Simulation summary

[HSE06 hybrid DFT] ordered HfSe₁.₇₅Te₀.₂₅ (Cm, monoclinic), on the lattice of Pt4Se7Te: calculated Eg = 0.0 eV
[DFT (PBEsol)] ordered ZnS₀.₅Se₀.₅ (P-4m2, tetragonal): elastic stiffness constant C33 = 97.64 GPa, elastic stiffness constant C44 = 43.21 GPa, ν (Hill average) = 0.309, polycrystalline longitudinal sound velocity = 4.853 km s⁻¹, polycrystalline transverse sound velocity = 2.552 km s⁻¹, elastic-constant Debye temperature TD = 309.2 K
[DFT-LDA] LaGdSi₄ (I-4m2, tetragonal): electronic density of states near the Fermi level (within about 0.2 eV) = 0.608 states/eV per atom, spin polarisation of the electronic states near the Fermi level = -14.57 %, maximum site-projected spin moment = 6.842 μ_B
[DFT (PBEsol)] BiPbO₂Cl (Cmcm, orthorhombic), -3% biaxial strain in the (100) plane, other dimensions held (remark: without LO-TO splitting): maximum zone-center phonon frequency (no LO-TO splitting) = 550 1/cm
[DFT (PBEsol)] AlSc₂N₃ (Cm, monoclinic): atomic volume = 12 A^3/atom
[DFT (PBE)] wurtzite zinc(II) selenide, +1% biaxial strain in the (0001) plane: calculated minimum direct band gap = 1.189 eV; vs experiment: unstrained ZnSe (wurtzite, P63mc): band gap 2.8 eV (0 K, direct)
[r2SCAN meta-GGA] PbSnSi₂Ge₄ (I-4, tetragonal), +2% biaxial strain in the (001) plane: atomic volume = 26 A^3/atom
[DFT (PBE)] OsMnSr₂O₆ (P4/mmm, tetragonal): atomic volume = 12 A^3/atom
[DFT (PBE)] ZrTiN2 (C2/m) (remark: doubtful: it includes the strain energy of another functional's geometry): ΔHf = -1.7 eV per atom
[DFT-LDA] ordered HgS₀.₅Se₀.₅ (R-3m, rhombohedral) (remark: doubtful: it includes the strain energy of another functional's geometry): ΔHf = -0.1 eV per atom
[DFT-LDA] Hg₃Mg₃BeS₇ (R3m, rhombohedral), +0.5% biaxial strain in the (0001) plane: lattice strain perpendicular to the (0001) planes = -0.438 %
[DFT (PBEsol)] Pb₃Y (Pm-3m, cubic): ΔHf = -0.4 eV per atom; vs experiment: formation enthalpy -112.1 kJ/mol (direct isoperibol calorimetry)
[DFT-LDA] SnZn₂Se₂Te (I4/mmm, tetragonal), on the lattice of Cd2SnSe2Te: electronic density of states near the Fermi level (within about 0.2 eV) = 0.279 states/eV per atom
[DFT (PBEsol)] GaAlSc₂Mg₂O₈ (Pm, monoclinic): calculated Eg = 3.6 eV
[MACE-MPA-0 (machine-learned potential)] Y2MnCoPb2 (P-4m2): compression modulus = 56 GPa
[SCAN] Si₂CN₄ (Aea2, orthorhombic): calculated minimum direct band gap = 4.940 eV